r²SCAN gives Zr₂ON₂ in Pnma, no. 62 an electron density of states mass of 0.86 m_e, an effective density of conduction states at 300 K of 2e+19 per cm³, a distance to the next conduction band of 1.08 eV, a hole mass of 0.65 m_e, a hole density of states mass of 0.99 m_e and an effective density of valence states at 300 K of 2.5e+19 per cm³.
r²SCAN+U gives RbIn2UBr6 in R3 an electron density of states mass of 3.6 m_e, an effective density of conduction states at 300 K of 1.7e+20 per cm³, a distance to the next conduction band of its spin of 0.03 eV, a distance to the conduction bottom of the other spin of 0.09 eV, a hole density of states mass of 9.0 m_e and an effective density of valence states at 300 K of 6.8e+20 per cm³.
r²SCAN+rVV10 gives the rubidium silver telluride RbAg₃Te₂ in C2/m, no. 12 an electron density of states mass of 0.17 m_e, an effective density of conduction states at 300 K of 1.8e+18 per cm³, a distance to the next conduction band of 0.71 eV, a hole mass of 0.51 m_e, a hole density of states mass of 1.7 m_e and an effective density of valence states at 300 K of 5.3e+19 per cm³.
r²SCAN gives the sodium lanthanum mercury fluoride Na₂LaHgF₈ in P-1, no. 2 an electron density of states mass of 8.3 m_e, an effective density of conduction states at 300 K of 6e+20 per cm³, a distance to the next conduction band of its spin of 3.95 eV, a distance to the conduction bottom of the other spin of 3.75 eV, a hole mass of 12 m_e and a hole density of states mass of 9.5 m_e.
r²SCAN gives KS₂O₃ in Cc, no. 9 an electron density of states mass of 8.3 m_e, an effective density of conduction states at 300 K of 6e+20 per cm³, a distance to the next conduction band of 0.00 eV, a hole mass of 13 m_e, a hole density of states mass of 9.8 m_e and an effective density of valence states at 300 K of 7.7e+20 per cm³.
r²SCAN predicts that Li2Sc2USe6 in C2/m has an electron density of states mass of 6.8 m_e, an effective density of conduction states at 300 K of 4.5e+20 per cm³, a distance to the next conduction band of its spin of 0.16 eV, a hole mass of 18 m_e, a hole density of states mass of 14 m_e and an effective density of valence states at 300 K of 1.3e+21 per cm³.
r²SCAN+rVV10 gives the potassium lanthanum plutonium sulfide K₃La₂PuS₆ in C2/m, no. 12 an electron density of states mass of 11 m_e, an effective density of conduction states at 300 K of 9e+20 per cm³, a distance to the next conduction band of its spin of 0.07 eV, a distance to the conduction bottom of the other spin of 0.55 eV, a hole density of states mass of 16 m_e and an effective density of valence states at 300 K of 1.6e+21 per cm³.
r²SCAN+U gives the magnesium nickel oxide MgNiO₃ in Pnma, no. 62 an electron density of states mass of 2.1 m_e, an effective density of conduction states at 300 K of 7.8e+19 per cm³, a distance to the next conduction band of 0.00 eV, a hole mass of 3.2 m_e, a hole density of states mass of 12 m_e and an effective density of valence states at 300 K of 1.1e+21 per cm³.